Calculated properties

| crystal | symmetry | case | theory | result |
|---|---|---|---|---|
| Cd2SnZnO4 | Pm, monoclinic | +2.4% biaxial strain in the (001) plane, other dimensions held | r²SCAN+D3(BJ) | mean distance to the nearest neighbour 2.075 Å; shortest distance from Zn to its first shell of neighbours 1.956 Å; longest distance from Zn to its first shell of neighbours 2.062 Å |
| lanthanum lutetium oxide (LaLuO3) | C2/m, monoclinic | +1.5% uniaxial strain along [010], other dimensions held | GGA-PBE | mean distance to the nearest neighbour 2.262 Å; shortest distance from Lu to its first shell of neighbours 2.112 Å; longest distance from Lu to its first shell of neighbours 2.232 Å |
| SiGe5N8 | Pm | +1.5% shear strain between [010] and [001] | GGA-PBEsol | mean distance to the nearest neighbour 1.806 Å; shortest distance from N to its first shell of neighbours 1.739 Å; longest distance from N to its first shell of neighbours 1.872 Å |
| TiPtS4 | P2/m | on the lattice of TiPtSe4 | PBE+D3(BJ) | mean distance to the nearest neighbour 2.433 Å; mean distance from the S site to its 3 nearest neighbours 2.450 Å |
| WMoO4 | Cmmm, orthorhombic | +1.5% uniaxial strain along [010], other dimensions held | GGA-PBE | mean distance to the nearest neighbour 1.996 Å; shortest distance from W to its first shell of neighbours 1.959 Å; longest distance from W to its first shell of neighbours 2.055 Å |
| KLaRu2O6 | P4/mmm, tetragonal | +6.75% shear strain between [100] and [001] | GGA-PBE | mean distance to the nearest neighbour 2.109 Å; shortest distance from Ru to its first shell of neighbours 1.883 Å; longest distance from Ru to its first shell of neighbours 2.042 Å |
| NiBrI | - | sheet, on the lattice of NiClI | GGA-PBEsol | mean distance to the nearest neighbour 2.553 Å; height between the outermost atoms 2.926 Å; mean distance from the Br site to its 3 nearest neighbours 2.515 Å |
| Pt2ZrTiS8 | - | 2D form, on the lattice of Hf2ZrTiS8 | GGA-PBE | mean distance to the nearest neighbour 2.450 Å; height between the outermost atoms 2.845 Å; mean distance from the Pt site to its 6 nearest neighbours 2.434 Å |
| platinum diselenide (PtSe2) | - | 2D form, +1.2% uniaxial strain in its plane, at right angles to a shortest lattice vector | GGA-PBEsol | mean distance to the nearest neighbour 2.500 Å; height between the outermost atoms 2.574 Å; shortest distance from Pt to its first shell of neighbours 2.500 Å; longest distance from Pt to its first shell of neighbours 2.507 Å; transverse strain in the plane -0.330 % |
| Al3V3N8 | Pm, monoclinic | +1.5% biaxial strain in the (100) plane, other dimensions held | GGA-PBEsol | mean distance to the nearest neighbour 1.810 Å; shortest distance from V to its first shell of neighbours 1.711 Å; longest distance from V to its first shell of neighbours 2.258 Å |
| dicobalt carbide (Co2C) | Pnnm, orthorhombic | +3.6% biaxial strain in the (001) plane, other dimensions held | GGA-PBE | mean distance to the nearest neighbour 1.915 Å; shortest distance from C to its first shell of neighbours 1.915 Å; longest distance from C to its first shell of neighbours 1.960 Å |
| CrMoN2 | P3m1, trigonal | on the lattice of WMoN2 | GGA-PBEsol | mean distance to the nearest neighbour 1.966 Å; mean distance from the Cr site to its 4 nearest neighbours 1.908 Å |
| SnSiO4 | P21, monoclinic | on the lattice of GeSiO4 | GGA-PBE | mean distance to the nearest neighbour 1.743 Å; mean distance from the Sn site to its 4 nearest neighbours 1.966 Å |
| nickel thiophosphate (NiPS3) | C2/m, monoclinic | +2.25% shear strain between [100] and [010] | PBE+D3(BJ) | mean distance to the nearest neighbour 2.110 Å; shortest distance from S to its first shell of neighbours 2.034 Å; longest distance from S to its first shell of neighbours 2.042 Å |
| Ca2SrIrO6 | Fm-3m, cubic | on the lattice of Ba2SrIrO6 | GGA-PBEsol | mean distance to the nearest neighbour 2.188 Å; mean distance from the Ca site to its 12 nearest neighbours 3.030 Å |
| Hf2ZrNbO8 | Amm2, orthorhombic | +4.5% shear strain between [001] and [010] | GGA-PBEsol | mean distance to the nearest neighbour 2.047 Å; shortest distance from Hf to its first shell of neighbours 2.036 Å; longest distance from Hf to its first shell of neighbours 2.565 Å |